Cu3TeS3Cl (R3m) (-0.8% (10-10) biaxial strain) was studied in LAK (remark: doubtful), where its electron effective mass m* equals 0.41 mₑ.
Within GLLB-SC, PbSnSSe (Amm2) is found to have an electron effective mass m* of 0.23 mₑ.
Within SCAN, CaCl2 (P42/mnm) (under 3 GPa pressure) is found to have an electron effective mass m* of 0.82 mₑ.
Zn2SeTe (P3m1) was studied in LDA (remark: doubtful: the gap is so narrow that the bands may be inverted), where its electron effective mass m* equals 0.06 mₑ.
An atomically thin sheet of InSe (biaxial in-plane strain ε = -0.75%) was studied in PBE, where its electron effective mass m* equals 0.18 mₑ.
CdZn4S5 (P3m1) (ε_biax = +2% in the (0001) plane, all other strains zero) was studied in mBJ, where its electron effective mass m* equals 0.37 mₑ.
KSrVO4 (Pnma) (-1.5% (100) biaxial strain) was studied in rSCAN (remark: doubtful), where its electron effective mass m* equals 7.35 mₑ.
Within PBE, NaBiO2 (R-3m) is found to have an electron effective mass m* of 0.34 mₑ.
Sn3SSe5 (P3m1) was studied in LDA, where its electron effective mass m* equals 0.26 mₑ.
Within PBE, ScInN2 (R-3m) is found to have an electron effective mass m* of 0.71 mₑ.
Within PBE, trigonal Se (P3121) is found to have an electron effective mass m* of 0.25 mₑ.
Within r²SCAN, ZrHfO4 (P2/c) is found to have an electron effective mass m* of 0.65 mₑ.
Ga2AlPAs2 (P3m1) (+0.75% (11-20) biaxial strain) was studied in AM05, where its electron effective mass m* equals 0.07 mₑ.
Ga4Al2P3As3 (Cm) was studied in PBEsol, where its electron effective mass m* equals 0.09 mₑ.
Within r²SCAN, Ga2AlSbAs2 (I-4m2) is found to have an electron effective mass m* of 0.07 mₑ.
Na6SiWO8 (P2) (+0.5% biaxial strain in the (100) plane) was studied in r²SCAN, where its electron effective mass m* equals 3.66 mₑ.